DFT results

(001) facet of monoclinic-phase HfO2, fluorinated to 7.6 bridging F per nm², Cl atom (bonded to Mo) of intact adsorbed MoO2Cl2, areal coverage of 0.95 per square nanometer
functional: r2SCAN on r2SCAN+rVV10 geometries
remark: one of several forms of this termination; the surface is metastable, as it has a lower form; partly dissociated, with a bond stretched by over 18%
Cl Bader charge (ground state): -0.43 e
Cl Bader charge (core-hole state, incl. hole charge): 0.15 e
number of electrons gained by the adsorbate on core-hole formation from Bader analysis, which overestimates the charge transfer: 0.24

magnesium monoxide (MgO) (space group Fm-3m, No. 225), primary O recoil, [0.59 -0.85 -1] recoil in a 184-atom cell at 0 K, 6-fold Mg coordination, launched 46° from the vector to a bonded neighbour, initial line of flight passing 0.8 Å from the Mg atom 3.5 Å ahead
functional: r2SCAN molecular dynamics
remark: this method missed its lab check in oxides; from the kinematics of one head-on collision with a free atom
E_min of Xe ions to transfer Ed (any surviving defect): 88.3 eV
threshold electron energy for any lasting knock-on damage: 207 keV

the reaction Si2H6* → 2 SiH3* on Ru(0001) precovered with 5.9 O per nm², 1.02 nm² cell
functional: r2SCAN+rVV10//rev-vdW-DF2
remark: the same calculation in rev-vdW-DF2 missed its lab check on clean surfaces' barriers; an adsorbate has partly split; it may split as it lands
transition-state energy relative to the adsorbed reactant: 0.64 eV

Σ77 (8-23)[11-2] symmetric tilt grain boundary in fcc Cu
functional: r2SCAN + Landauer transport
remark: this method missed its lab check
specific resistance (resistance × area): 0.144 fΩ m²
mean reflection coefficient for electrons: 14.1 %
Landauer conductance per unit area: 0.9777 ×10¹⁵ S/m²

germanium (Ge), Te–vacancy complex (Te_Ge–V_Ge), in the lowest-energy configuration along its migration path
functional: HSE06
remark: the same calculation in r2SCAN missed its lab check
relaxation volume (charge state -2, electron reservoir at the VBM): -6.3 Å3
relaxation volume (charge state -2, electron reservoir at the CBM): -22.5 Å3

amorphous oxide with a metal composition of In:Ga:Zn = 1:3:2, O atom (neighbours Zn at 1.97 Å (which has 4 O), In at 2.06 Å (4 O), In at 2.08 Å (5 O); 2.55 Å from the defect) at interstitial H (charge -1; as H on metal; nearest metals Ga at 1.5 Å, Zn at 2.5 Å, In at 2.5 Å, Ga at 3.0 Å and Zn at 3.4 Å)
functional: r²SCAN
remark: such values missed their lab check; a learned potential made the glass; usually not the lowest form at this charge
nuclear quadrupole coupling constant C_Q of ¹⁷O: 5.06 MHz
EFG asymmetry parameter η: 0.19

zinc-blende aluminum monophosphide, T = 300 K, BTE-RTA
functional: r2SCAN + Boltzmann transport (3- and 4-phonon and isotope scattering)
phonon frequency at 10% cumulative lattice thermal conductivity: 0.92 THz
phonon frequency at 50% cumulative lattice thermal conductivity: 3.4 THz
phonon frequency at 90% cumulative lattice thermal conductivity: 6.0 THz

Ir_4 cluster on the clean TiN(100) surface, lowest-energy structure found, unreacted with the surface
functional: RPBE
remark: the same calculation in r2SCAN+rVV10 missed its lab check
average adatom–adatom binding energy per atom of the cluster, isolated-adatom reference (positive = attractive): 1.01 eV
single-atom removal energy, referenced to an isolated adatom on the surface: 1.51 eV
formation energy per metal atom (reference: bulk metal): 1.61 eV
binding energy per atom relative to free atoms (positive = bound): 4.91 eV
E_frag (2 + 2 atoms, fragments adsorbed): 2.39 eV

hydrolytic cleavage of the gallium–arsenic bond of the GaAs model compound Ga(OH)2(H2O)-AsH2 by H2O in an aqueous medium, 1 further explicit water, in pure water, hydrolysis
functional: LC-ωPBE-D3(BJ)/SMD//B3LYP-D4
remark: this method missed its lab check; includes the metal's uptake of water; the metal may hold too few waters
Gibbs energy change ΔG for forming the prereaction complex from the separated reactants at 25 °C: 5.6 kJ/mol
Gibbs energy of the first transition state relative to the separated reactants (3 H transfers, 25 °C): 68.0 kJ/mol
Gibbs free energy of the intermediate (bond intact, no new ligand other than water on the metal) relative to the separated reactants at 25 °C: 20.3 kJ/mol
Gibbs energy of the second transition state relative to the separated reactants (Ga-O forms and Ga-As breaks, 25 °C): 60.3 kJ/mol
ΔG of the product complex vs. separated reactants (25 °C): 15.7 kJ/mol

non-crystalline Al2O3 with 7.2 surface OH groups per square nanometer, reaction Mo(C6H6)2 → Mo(C6H6)* + C6H6 at a full inhibitor layer of aniline (bound by aniline + OH* → C6H6N* + H2O; 4.5 per nm²), less one molecule per cell,, simulation cell cross-section 1.11 nm²
functional: optB88-vdW//r2SCAN+rVV10
remark: not checked against measurements; a structure isn't fully relaxed; one patch of a glass that a learned potential made; the slab has a lower form
reaction energy including product desorption, relative to the separated reactants: 1.36 eV

tetragonal ZrO2 (P42/nmc) with Ce on 6.25% of cation sites in a layer-by-layer filling of adjacent cation planes normal to the polar phase's c axis, supercell of Zr30Ce2O64, σij = 0 for all components
functional: LDA
remark: the same calculation in r2SCAN+rVV10 missed its lab check
energy above the polar orthorhombic phase (Pca2_1): -5.7 meV per formula unit

cyclo[C(CH2CH3)CH2CH2CHCHCH] adsorbed on Mo(321)
functional: RPBE//rev-vdW-DF2
remark: the same calculation in rev-vdW-DF2 missed its lab check
adsorption energy E_ads (negative = bound): -1.15 eV
energy of formation from CH4(g) and H2(g): 7.55 eV

OSG (SiCOH) with two methyl groups per three Si atoms (modeled as Si27C18O45H54), one NO molecule, guest at the saddle point, in the migration bottleneck of one glass model, centred 1.71 Å from the nearest atom before gas insertion, tightest contact O to H 2.52 Å
functional: r2SCAN+rVV10
remark: the glass is a bond-switching model; the search can miss sites where the gas takes an electron or reacts; what the saddle joins is unconfirmed; the top is approximate, as no saddle converged
largest harmonic wavenumber of the guest species with the host immobilized: 1990 cm^-1
guest harm. vib. freq. (2nd highest, glass fixed): 140 cm^-1
guest harm. vib. freq. (3rd highest, glass fixed): 110 cm^-1
4th highest guest harmonic frequency in the frozen-host approximation: 110 cm^-1
5th highest guest harmonic frequency in the frozen-host approximation: 80 cm^-1

Ge3Y5 (space group P63/mcm, No. 193), r²SCAN geometry
functional: LAK
G/A (ballistic) across (0001): 0.195 ×10¹⁵ S/m²
G/A (ballistic) across (10-10): 0.152 ×10¹⁵ S/m²
G/A (ballistic) across (11-20): 0.151 ×10¹⁵ S/m²
G/A (ballistic) across (10-11): 0.187 ×10¹⁵ S/m²

thermal ALD of Ir on Ir(111) using IrH(PF3)4 and N2O, doses: 10 Pa for 2 s then 100 Pa for 10 s, with 5 s purges
functional: a mean-field microkinetic model on rev-vdW-DF2 (worse than guessing on published processes)
remark: this model missed its lab check; rests on which adsorbates are assumed to crowd each other; the film may be impure
ALD window lower temperature limit, 50–400 °C scan: 50 °C

amorphous Si3N4 with 4.3 F and 4.3 NH per nm², reaction HfCl4 → HfCl3* + Cl* (opening one of the surface's Si-N bonds), 1.16 nm² cell, gas at 10 Pa
functional: transition-state theory on ωB97M-V//r2SCAN+rVV10
remark: r2SCAN+rVV10 missed its lab check on sticking probabilities; its edge-sharing tetrahedra may be unusually reactive; one patch of a glass that a learned potential made; the saddle covers only part of the step; the slab has a lower form; with estimated vibrations
common logarithm of the forward reaction rate coefficient (per second, from the adsorbed state) at 250 °C: -0.4